First-principles data

* ScZrNi4Al2 [P-6m2], (10-10) surface, ending in ScNi2 over ZrNi2 and, on the other side, ending in 2 Al over ZrNi2: DFT-r2SCAN average surface formation energy 2.11 J/m², directionally averaged mean tensile surface stress f 1.5 N/m
* Ag3BO3 [R-3c], Cd_Ag: DFT-HSE06 donor level (0/+) above E_v 2.14 eV, donor ionization energy (0/+) 0.07 eV, acceptor ionization energy (−/0) 2.14 eV, acceptor level (−/0) below E_c 0.07 eV
* Mg15Si [P-6m2], (10-11) face, terminated by 4 Mg, with 4 Mg and 4 Mg beneath: DFT-r2SCAN work function Φ 3.8 eV
* SrRu2O6 [P-31m], V_O (q = 0), in the oxygen-rich limit: DFT-r2SCAN defect formation enthalpy ΔH_f 3.2 eV
* Y3Pd [Pnma], (010) surface, ending in Y over YPd: DFT-r2SCAN work function Φ 2.9 eV
* zinc-blende CdTe, Te_Cd: DD-RSH-CAM (remark: further charges may be stable) zero-phonon line (ZPL) for electron capture at q = +1 1.29 eV, reorganization energy for electron capture by the q = +1 defect 0.44 eV, average vibrational quantum for electron capture by a centre of charge +1 14 meV, classical ΔE_b for nonradiative electron capture at charge +1 0.42 eV, peak photon energy emitted if electron capture by the +1 charge state is radiative 0.85 eV, photoluminescence linewidth at room temperature for recombination of a conduction-band electron with the defect in charge state +1 0.36 eV
* CuZn2AlSe4 [I-42m], (001) surface, ending in half a plane of Zn over 2 Se: DFT-r2SCAN vertical relaxation of surface zinc (negative towards the centre of the slab) -1.30 Å
* C13H14Cl2N2Zn [P21/m], (10-1) face, terminated by 2 H, with 2 H (out of C3H4Cl), Cl, 2 C, C3H2Cl (out of C3H4Cl), ZnC2H2, C2H, H, 2 C and C2N2H4 beneath, from the bulk band edges: r2SCAN+rVV10 electron affinity 3.2 eV